First-principles data

Task: estimate the HISS result for neutral antisite Zn on the La sublattice (ZnLa) (12-fold site) in tetragonal La3ScZn4 intermetallic (P4/mmm, tetragonal) (32-atom cell).
Answer: density of states N(E) averaged over approximately EF ± 0.4 eV 0.682 states/eV per atom

Q: What does DFT (r2SCAN) give for tetragonal YNb2Pd9 intermetallic (I4/mmm, tetragonal)?
A: The density of states N(E) averaged over approximately EF ± 0.4 eV is 0.412 states/eV per atom.

Task: estimate the BEEF-vdW result for orthorhombic barium magnesium copper antimonide (Ba2MgCu3Sb4) (C222, orthorhombic).
Answer: density of states N(E) averaged over approximately EF ± 0.4 eV 0.163 states/eV per atom

Q: What does DFT-LDA give for a (100) slab of tetragonal Pd3Ni intermetallic (I4/mmm, tetragonal) (7.6 Å film) (remark: doubtful: it includes the strain energy of another functional's geometry)?
A: The surface energy is 2.19 J/m2.

Task: estimate the SevenNet-0 (machine-learned potential) result for a neutral Pd-site vacancy (VPd) (site 2 of 5) in tetragonal MnPd12Au3 intermetallic (P4/mmm, tetragonal) (32-atom cell, from the pure elements).
Answer: E_f 0.89 eV

Task: estimate the DFT-LDA result for monoclinic hafnium niobium tantalum carbide (HfNbTa6C4) (Cm, monoclinic) (remark: doubtful: it includes the strain energy of another functional's geometry).
Answer: E_f -0.61 eV/atom

Q: What does SevenNet-0+D3(BJ) (machine-learned potential) give for Hf2Zr3S7Se3 (Cm)?
A: The E_f is -1.55 eV/atom.

Task: estimate the DFT (PBEsol) result for an As dopant on an O site (AsO) (site 4 of 5) in orthorhombic strontium tantalum oxide (Sr2Ta2O7) (Cmcm, orthorhombic) (1 in 28).
Answer: cell spin magnetic moment 1 μB and maximum spin magnetic moment on a single atom 0.403 μB

Q: What does r2SCAN+rVV10 give for a (11-20) slab of trigonal Ni2AgIn2 intermetallic (P-3m1, trigonal) (8.6 Å film)?
A: The workfunction is 4.55 eV.

Task: estimate the HSE12s result for the (100) surface of Rb5Cl4I (C2/m) (6.8 Å film) (remark: doubtful: it includes the strain energy of another functional's geometry).
Answer: surface energy 0.30 J/m2

Q: What does SCAN+rVV10 give for neutral antisite Y on the Pt sublattice (YPt) (next to 3 Ga, 1 Pd, 3 Pt and 4 Y) in trigonal Y2Pt3PdGa2 intermetallic (P3m1, trigonal) (32-atom cell, from the pure elements) (remark: doubtful: it includes the strain energy of another functional's geometry)?
A: The E_f is 1.76 eV.

Q: What does HSE06+D3(BJ) give for a nanosheet of monoclinic hafnium tin sulfide (Hf3SnS8) (P2/m, monoclinic) (2 layers)?
A: The calculated minimum direct energy gap is 2.267 eV and the reciprocal of the direction-averaged inverse hole effective mass is 0.413 m_0.

Q: What does hybrid DFT (HSE06) give for monoclinic Li2MgSiSTe3 (Cm, monoclinic)?
A: The conduction-band effective mass is 0.38 m_0.

Q: What does LC-ωPBE give for sodalite-type Al6Ca4O13?
A: The calculated max. energy gap near EF is 10.97 eV and the calculated highest occupied to lowest unoccupied eigenvalue gap is 10.97 eV.

Task: estimate the r2SCAN+rVV10 result for a Cd dopant on a Sn site (CdSn) in 1T-SnSe2 (1 in 9).
Answer: lattice parameter along the a axis 3.836 Å, c lattice constant 6.067 Å, doped-site bond distance d_avg, averaged over the 6 nearest neighbours 2.771 Å and volume change per atom -1.927 %

Task: estimate the DFT (r2SCAN) result for a neutral Ni-site vacancy (VNi) (site 1 of 3) in monoclinic rhodium nickel germanide (RhNi3Ge4) (Pm, monoclinic) (32-atom cell).
Answer: density of states N(E) averaged over approximately EF ± 0.4 eV 0.326 states/eV per atom